DFT results

- Cu₂CdGeTe₂Se₂ (space group C2), Zn interstitial (Znᵢ): r2SCAN+rVV10, against HSE06's band edges defect's donor level, below the conduction-band bottom 0.16 eV, defect's deepest level, from the nearer band edge 0.16 eV
- Y₂Ge₅ (space group Pmmn), (001) surface plane: r2SCAN (remark: on the Y side of (001), next to Y) barrier to splitting gaseous H2 in r2SCAN 0.35 eV, barrier to splitting adsorbed H2 in r2SCAN 0.48 eV, transition-state energy for splitting H2 in r2SCAN 0.35 eV, energy of H2's fragments side by side in r2SCAN -0.96 eV
- LiMgAs (space group F-43m): G₀W₀@r2SCAN (with r2SCAN's spin-orbit coupling added) computed least direct gap by G0W0 with spin-orbit coupling 3.00 eV, computed excess of the least direct gap over the band gap by G0W0 with spin-orbit coupling 0.55 eV
- Mn5Si3-type Y₅Si₃, B interstitial (Bᵢ): r2SCAN binding energy of one added B atom -0.39 eV, volume that one added B atom takes up 9.3 Å³, change of the cell's net moment with one B atom added 2.14 μB
- HoGa₃₁O₄₈ (space group P1): r2SCANh (remark: 4f levels left out) computed band gap 4.2 eV
- K2CuF4 (space group Cmce), (100) surface: r2SCAN+U+rVV10 surface energy 0.3 J/m²
- Sn₂Sb₂Se₅ (space group P3̄m1): HSE06 computed least direct gap 0.38 eV, computed band gap with spin-orbit coupling 0.31 eV
- Mo₂Cr (space group Cmcm): r2SCAN formation energy 0.1 eV per atom
- BiNiVO₅ (space group P1̄): r2SCAN+U shear modulus 39 GPa, Young's modulus 98 GPa
- BaZn2O3 (space group Immm): r2SCAN volume 13 Å³ per atom
- La₂FeGaO₆ (space group P2₁/c): r2SCAN+U bulk modulus 177 GPa
- UNi₂Si₂ (space group I4/mmm): r2SCAN formation energy -0.7 eV per atom
- Mo3Co3C (space group Fd-3m), (111) surface: r2SCAN adsorption energy of H by r2SCAN -1.01 eV
- clinopyroxene NaScGe₂O₆: the study of doping limits (r2SCAN, against HSE06's band edges) n-type doping limit below the conduction-band bottom 0.81 eV, p-type doping limit above the valence-band top 1.70 eV, lower doping limit 0.81 eV
- BaMg₅Cu₂ (space group Immm), (100) surface plane: r2SCAN surface energy 0.8 J/m²
- Ni6ZnGa8 (space group R-3), (11-20) surface, no spin: r2SCAN surface energy 1.5 J/m²